Calculated properties

Formula	Space group	Method	Shear modulus of elasticity [GPa]	Young's modulus [GPa]
TaVC2	I41/amd	r2SCAN meta-GGA	209	507
ordered Hf0.75Zr0.25N	No. 194	r2SCAN meta-GGA	173	429